Formula & Space group & Method & Result \\
\hline
tetragonal Al2CuMn & P4/mmm, no. 123 & DFT-r2SCAN & mean Bader charge (Mn) -0.58 e; mean Bader charge (Cu) -1.25 e; mean Bader charge (Al) 0.91 e \\
tetragonal Cs4HfSe4 & I-42m, no. 121 & r2SCAN+rVV10 & mean Bader charge (Cs) 0.78 e; mean Bader charge (Hf) 1.93 e; mean Bader charge (Se) -1.27 e \\
Pd2IrTe6 & C2/m & r2SCAN+rVV10 & mean Bader charge (Pd) -0.16 e; mean Bader charge (Ir) -0.39 e; mean Bader charge (Te) 0.12 e \\
monoclinic Cs2Cu2NpSe4 & C2/m, no. 12 & r2SCAN+rVV10 & mean Bader charge (Cs) 0.77 e; mean Bader charge (Cu) 0.38 e; mean Bader charge (Np) 1.85 e; mean Bader charge (Se) -1.03 e \\
rhombohedral Am3O6Sc & R-3, no. 148 & DFT-r2SCAN & mean Bader charge (Sc) 2.08 e; mean Bader charge (Am) 2.03 e; mean Bader charge (O) -1.36 e \\
La6Rh2Ir & P21/c & DFT-r2SCAN & mean Bader charge (La) 0.97 e; mean Bader charge (Rh) -1.91 e; mean Bader charge (Ir) -1.99 e \\
maleevite (B2BaO8Si2) & - & DFT-r2SCAN & mean Bader charge (Ba) 1.69 e; mean Bader charge (Si) 3.34 e; mean Bader charge (B) 2.46 e; mean Bader charge (O) -1.66 e \\
tetragonal AgLa2Mg & P4/mmm, no. 123 & DFT-r2SCAN & mean Bader charge (La) 0.97 e; mean Bader charge (Mg) -0.50 e; mean Bader charge (Ag) -1.44 e \\
monoclinic CeCl6GaIn2 & P2_1/c, no. 14 & r2SCAN+U & mean Bader charge (Ce) 2.08 e; mean Bader charge (In) 0.81 e; mean Bader charge (Ga) 0.78 e; mean Bader charge (Cl) -0.75 e \\
monoclinic AuKTe3Zr & P2_1/m, no. 11 & r2SCAN+rVV10 & mean Bader charge (K) 0.79 e; mean Bader charge (Au) -0.37 e; mean Bader charge (Zr) 1.81 e; mean Bader charge (Te) -0.75 e \\
Sr2Pd3Zn5 & Ibam & DFT-r2SCAN & mean Bader charge (Sr) 1.41 e; mean Bader charge (Pd) -0.93 e; mean Bader charge (Zn) -0.01 e \\
rhombohedral Cs2O12RuU3 & R-3m, no. 166 & DFT-r2SCAN & mean Bader charge (Cs) 0.92 e; mean Bader charge (U) 3.01 e; mean Bader charge (Ru) 2.01 e; mean Bader charge (O) -1.07 e \\
TaVFe4 & F-43m & DFT-r2SCAN & mean Bader charge (Ta) 0.89 e; mean Bader charge (V) 0.94 e; mean Bader charge (Fe) -0.46 e \\
Li2TaSbO6 & R3 & DFT-r2SCAN & mean Bader charge (Li) 0.90 e; mean Bader charge (Ta) 3.07 e; mean Bader charge (Sb) 3.14 e; mean Bader charge (O) -1.34 e \\
monoclinic Ga11LaPd & C2/m, no. 12 & DFT-r2SCAN & mean Bader charge (La) 1.48 e; mean Bader charge (Pd) -0.74 e; mean Bader charge (Ga) -0.07 e \\
monoclinic La2NpTe6Tl3 & C2/m, no. 12 & r2SCAN+rVV10 & mean Bader charge (Tl) 0.49 e; mean Bader charge (La) 1.72 e; mean Bader charge (Np) 1.66 e; mean Bader charge (Te) -1.09 e \\